Simulation summary

Formula & Space group & Case & Method & Remark & Result \\
\hline
an extra Co atom in amorphous silicon oxycarbide with 9% C and no H & - & Fermi level at mid-gap & DD-PBE0 on r2SCAN geometries & not checked against measurements; the glass is a bond-switching model & preferred charge state 1 e \\
3C-silicon carbide & - & Au substituting for Si, in its lowest form at each charge & DD-r2SCAN & the spin is unsure; not checked against measurements & principal value of the isotropic elastic dipole tensor, P, for q = 0 (positive = expansive) 12.9 eV \\
CH$_2$CHCHC on the Si/Ti-terminated C54 TiSi$_2$(131) surface (a < b < c setting) & - & - & rev-vdW-DF2 & this method missed its lab check & ΔE$_f$ [CH$_4$(g)/H$_2$(g) reference] 3.30 eV \\
pristine (110) facet of Ta & - & ordered monolayer of the phosphonic acid C6H7O3P (R-PO(OH)2 → RPO3H* + ½ H2, R = phenyl), 4.35 molecules per nm², 2 per cell & r2SCAN+rVV10 on rev-vdW-DF2 geometries & not checked against measurements; a ring has leant over, and binds through its carbons; a proton has passed between the heads, so the equation gives their average form & energy change per molecule on reaction of the gas with the uncoated surface (negative if energy is released) -4.08 eV \\
amorphous Ga-Zn-O with Ga:Zn = 2:1 & - & O atom (neighbours Zn at 1.90 Å (which has 4 O), Zn at 1.92 Å (4 O), Zn at 2.02 Å (5 O), Zn at 2.16 Å (5 O); 3.2 Å from the defect) at interstitial H (charge -1; as H on metal; nearest metals Zn at 1.7 Å, Ga at 1.7 Å, Ga at 3.2 Å, Ga at 3.3 Å and Ga at 3.4 Å) & r2SCAN & such values missed their lab check; a learned potential made the glass; usually not the lowest form at this charge; includes a lasting rearrangement of the glass & nuclear quadrupole coupling constant C_Q of ¹⁷O 2.43 MHz; quadrupolar asymmetry 0.19 \\
the gas-phase silylation Cu(acac)2 + SiH2Cl2 → Cu(SiHCl2)(acac) + Hacac & - & Hacac: acetylacetone (enol), acac: acetylacetonate & PW6B95-D3(BJ)//ωB97X-D3(BJ) & not checked against measurements & H(products) − H(reactants) at 298 K 109.5 kJ/mol \\
H$_2$O* → OH* + H* on acac-precovered Ir(211) (1.6 acac/nm²) & - & 1.82 nm² cell, acac: acetylacetonate & harmonic transition-state theory on RPBE//rev-vdW-DF2 & the layer has a lower arrangement that the search missed; counts from the reactant's rearranged layer; the top may be too high, as its layer is in a higher form than the reactant's; the search may have missed a lower arrangement of the layer & log10 of the reverse rate constant in s⁻¹ at 300 °C, per site at unit coverages 0.0 \\
gaseous GeS & - & name: germanium monosulfide & binary-encounter-Bethe (BEB) theory on G0W0 levels//ωB97X-D3(BJ) & this method missed its lab check & σ$_{max}$ (total electron-impact ionization) 8.01 Å² \\
ferroelectric Pca2_1 Hf$_{0.5}$Zr$_{0.5}$O$_2$(001) film sandwiched between Ti-terminated TiN(111) electrodes under short-circuit conditions & - & 8 cation planes thick, ordered alloy, rock-salt TiN strained to fit the film, single domain, polarization counted from cubic fluorite, with Al in place of all the outermost cations and 1/2 O removed for each outermost cation at its top interface, polarized toward the top interface, planes counted from the interface that the polarization points away from & r2SCAN+rVV10 & not checked against measurements; an interface reacted & mean cation Bader charge q$_{Bader}$ in cation plane 7 2.66 e; mean cation Bader charge q$_{Bader}$ in cation plane 8 1.39 e \\
otherwise bare IrO$_2$(110) slab with adsorbed InMe3 & - & coverage 0.83 per nm², reacted: split into InCH3 (on Ir and O), CH3 (on O) and CH3 (on Ir), 2 In-C bonds opened & rev-vdW-DF2 & the same calculation in r2SCAN+rVV10 missed its lab check; distant slab atoms move, so it may depend on the cell's size; the thin slab distorts & E$_{ads}$ for reactive adsorption from the gas phase (negative if exothermic) -4.91 eV \\
solid Pd(C10H5F7NO)2 (C10H5F7NO has SMILES [O-]C(=Cc1ccccn1)C(F)(F)C(F)(F)C(F)(F)F) & - & molecular crystal, space group P21/c, 2 formula units per primitive cell & PBE0-D4//rev-vdW-DF2 & the same calculation in rev-vdW-DF2 missed its lab check on differences between like compounds & molar sublimation enthalpy Δ_subH_m(298 K) 146.5 kJ/mol \\
α-aluminium oxide & - & Ag substituting for Al, net spin 2 μB at charge 0 and 1 μB at charge -1 & r2SCAN & such barriers missed their lab check, and real ones can be far lower & classical hole-capture energy barrier from the crossing of the configuration-coordinate curves, initial charge -1 0.55 eV; Marcus-theory energy barrier to hole capture, initial charge -1 0.40 eV \\
subsurface interstitial F under the Si-terminated PtSi(011) surface & - & axes b < a < c, 1.3 F atoms/nm², most stable site up to 2.37 Å deep & rev-vdW-DF2 & - & signed vertical distance of F above the clean slab's top atoms -2.56 Å; shortest d(F–Si) 1.71 Å; net Bader charge of F -0.87 e \\
bare, unpassivated (001) surface of the monoclinic polymorph of HfO$_2$ & - & surface Hf atom (bonded to 6 O; 0.8 Å below the adsorbate-free surface's top heavy atom) beside intact adsorbed AlMe2(OiPr), coverage 0.95 per nm² & HSE06 ΔSCF on r2SCAN+rVV10 geometries & its lab check passed, but had no case like this; the surface is metastable, as it has a lower form; at best metastable, as a reacted form is lower; a bond of the surface opens; less sure for a transition metal in a compound & hafnium 4f7/2 core-electron binding energy shift (ΔCEBE) from the same level in the substrate -0.01 eV \\
α-AlF3(01-12) at its sixfold site & - & ligand transfer F* + Zn(CH3)2 → CH3* + ZnF(CH3), which hands CH3 to a top Al atom (originally bonded to 6 F), 1.92 nm² cell & r2SCAN+rVV10 & this method missed its lab check on barriers; a higher saddle may lie on the way; a lower path may exist; a more strongly bound state lies off this path; the barrier may be largely the molecule's release from another site; the saddle may be that of another motion & overall activation barrier including product desorption (maximum energy increase from any state to a subsequent one) 2.17 eV \\
As-vacancy defect near the interface of pseudomorphically strained In$_{0.5}$Ga$_{0.5}$As on InP(001) & - & 3.7 Å into the In0.5Ga0.5As from interface 1, at a site bonded to 2 Ga + 2 In & HSE06 & one site in one model; one charge is only metastable; this method missed its lab check; includes rebonding & total mass-weighted displacement, +3/+1 18.3 amu^½ Å \\
α-cristobalite SiO2(101) with 4.9 single silanols per nm² & - & reaction O-WF5* + N2H4 → O-WF4(NHNH2)* + HF (co-reactant's ligand exchange; following O-H* + WF6 → O-WF5* + HF; the grafted W is bonded to one O of the surface), 1.63 nm² cell & r2SCAN+rVV10 & - & W-N internuclear distance across the new bond in the optimized product structure 2.06 Å; H-O internuclear distance across the new bond in the optimized product structure 0.97 Å \\
zirconium diboride & P6/mmm & vacancy-assisted Pd migration, on Zr's site, paired with a vacancy of Zr & r2SCAN & not checked against measurements; activation energies built on it missed their lab check & migration barrier within the (001) plane 4.35 eV; upper-bound activation energy for migration in three dimensions 7.88 eV; highest saddle-point energy for solute jumps, relative to the most stable solute–vacancy pair 1.08 eV \\
antiferrodistortive strontium titanium oxide & - & Pt substituting for Ti, charge +1, spin 1/2, about C1 symmetry, nucleus: Pt with 6 O at 1.93 to 1.99 Å, part of the defect and with the most spin & DD-PBE0 on HSE06 geometries & transition-metal guests' couplings missed their lab check; some of the distortion may be the host's own; the orbital term is left out, and may be large & anisotropic ¹⁹⁵Pt hyperfine coupling constant b (A∥ = a + 2b) -208 MHz \\
trimolybdenum silicide & Pm$\bar{3}$n & V_Si–N complex & r2SCAN & not checked against measurements & log10 of the vacancy concentration per host atom required to trap 50% of the N at 100 °C -29.3; log10 of the vacancy concentration per host atom required to trap 50% of the N at 400 °C -16.4; log10 of the vacancy concentration per host atom required to trap 50% of the N at 800 °C -10.5 \\
non-crystalline In–Ga–Zn oxide with [In]:[Ga]:[Zn] = 3:2:1 & - & In atom (bonded to 5 O; to 6 O without the defect; 2.10 Å from the defect) at an O vacancy (charge 0; the missing O was bonded to 3 In and 1 Zn; nearest metals In at 1.9 Å, Zn at 1.9 Å, In at 2.1 Å, In at 3.2 Å and Zn at 3.5 Å) & r2SCAN & not checked against measurements; a learned potential made the glass; it may ionize in a larger cell; with the core hole its sign may differ & initial-state In 1s binding energy relative to the average for indium in the defect-free film 0.09 eV; initial-state In 1s core-level shift (CLS) from the same atom's binding energy in the pristine structure 0.32 eV \\
thermal ALD of Ru on Ru(10-11) from Ru(PhEt)(chd), then H2O & - & doses: 10 Pa for 2 s then 100 Pa for 10 s, with 5 s purges, PhEt: ethylbenzene, chd: 1,3-cyclohexadiene & a mean-field microkinetic model on rev-vdW-DF2 (worse than guessing on published processes) & this model missed its lab check; the model has no sink for the precursor's carbon, so any that stays limits growth; no sign that the precursor is stable; rests on which adsorbates are assumed to crowd each other; the precursor may go on decomposing, so the real window may end far lower; the film may be impure; by-products leave only because the model's crowding weakens their binding & maximum ALD window temperature in a 50–400 °C scan 400 °C \\
monoclinic zirconium oxide & - & Y substituting for Zr paired with Ge substituting for Zr, in its lowest form at each charge & HSE06 & not checked against measurements & lowest principal value of the elastic dipole tensor for q = -1, E$_F$ = E$_{VBM}$ (positive = expansive) -7.4 eV; intermediate principal value of the force dipole tensor (elastic dipole, positive for dilation of the crystal) in the -1 charge state, E$_F$ at the valence band top 2.2 eV; largest principal value of the elastic dipole tensor in charge state -1 with the Fermi level at the VBM (positive for lattice expansion) 10.4 eV \\
GaP (F-43m) at 6.25% Sn occupancy of the Ga site (1.5×10²¹ Sn atoms per cm³) & - & periodic array of neutral dopants, at the undoped r2SCAN lattice, no spin-orbit coupling & TASK on r2SCAN geometries & not checked against measurements & number of free electrons per dopant atom 1 \\
β-Si3N4(0001) with 6.0 NH2 and 6.0 NH per nm² & - & reaction N-H* + Ta(NtBu)(NMe2)3 → N-Ta(NtBu)(NMe2)2* + HNMe2 (first ligand exchange), 1.50 nm² cell & r2SCAN+rVV10 & not checked against measurements & initial-state adsorption energy ΔE$_{ads}$ (negative if energetically favourable) -0.92 eV; reaction energy from separated reactants to separated products -0.67 eV; reaction energy from isolated reactants to adsorbed products (before desorption) -0.82 eV; energy required to desorb the gaseous product 0.16 eV \\
Si–Ge oxidation by H$_2$O$_2$(aq) in SiGe modeled as the Si(GeH$_3$)(OH)$_2$-GeH$_3$ cluster & - & 2 further explicit waters, etchant at 1 mol/L, multistep oxidation & PBE0-D3(BJ)/SMD//B3LYP-D4 & this method missed its lab check & Gibbs free energy of the reactant complex relative to the separated reactants at 25 °C 13.9 kJ/mol; G(TS1) − ΣG(isolated reactants) at 25 °C (Si–O bond formation and 2 H transfers) 101.1 kJ/mol; free energy ΔG of the reaction intermediate referenced to infinitely separated reactants (adduct, 25 °C) 65.2 kJ/mol; G$_{rel}$ of TS2 (Ge–O formation, Si–Ge and O–O scission, H-transfer, 25 °C, zero at isolated reactants) 70.1 kJ/mol; G$_{rel}$ of the product complex (25 °C, reference: infinitely separated reactants) -441.4 kJ/mol \\
HZO & Cmmm & Pd substituting for Zr, with the pure elements as reservoirs & r2SCAN with HSE06 band edges & not checked against measurements & defect formation energy with E$_F$ halfway between the VBM and CBM 10.10 eV; lowest-formation-energy charge state at midgap -2 e \\
B diffusion along the coincidence interface of Mo(110) with Si-terminated 3C-SiC(111) & - & matched at 6:5 surface cells, rotated by 19.5°, SiC strained by 2.3% and 0.2% & PBEsol & the same calculation in r2SCAN missed its lab check; an idealized interface; some host atoms leave their sites in the lowest form & ΔE(B_i) relative to the most stable B state there 0.00 eV \\
F on O's site in amorphous In-Ga-Zn oxide (In:Ga:Zn = 1:2:1) & - & - & HSE06 & a learned potential made the glass; not checked against measurements; the sites that gave a value needn't be typical & standard deviation over sites of the Fermi level, counted upwards from the conduction band minimum, at which the ion takes two electrons and parts into a neutral O vacancy and a distant ion (charge +1) 0.24 eV \\
intermediate of the gas-phase ligand exchange Rh(MeCp)(chd) + AlCl3 → Rh(chd)Cl + Al(MeCp)Cl2 & - & singlet, with both the old and the new bonds; chd: 1,3-cyclohexadiene & PW6B95-D3(BJ)//ωB97X-D3(BJ) & not checked against measurements & relative enthalpy ΔH at 298 K (isolated reactants taken as zero) -44.6 kJ/mol \\
amorphous InGaZnO$_4$ with a low mass density of 5.24 g cm⁻³ & - & In atom (neighbours O at 2.11, 2.15, 2.16, 2.19, 2.27 and 2.35 Å; nearest metal In at 3.14 Å; 4.57 Å from the defect) at an O vacancy holding one H (charge 0; as H on metal; the missing O was bonded to 2 In and 2 Zn; nearest metals Zn at 1.8 Å, Zn at 2.0 Å, Ga at 3.3 Å, In at 3.3 Å and In at 3.4 Å) & r2SCAN & a learned potential made the glass; it may ionize in a larger cell; this form is never the stable one in HSE06 & atomic s spin population ρ$_s$ in the PAW sphere 0.005 electrons; α minus β p-electron population in the atom's PAW sphere 0.000 electrons; on-site d spin population (PAW sphere) 0.000 electrons \\
Ce-doped monoclinic ZrO$_2$ (P21/c) with 12.5% of cation sites substituted & - & clamped to the polar phase's (111) plane at +2% biaxial strain, in its own lowest orientation, one quasi-random Zr28Ce4O64 cell & LDA & not checked against measurements & ΔE relative to the polar Pca2_1 film 4.9 meV per formula unit \\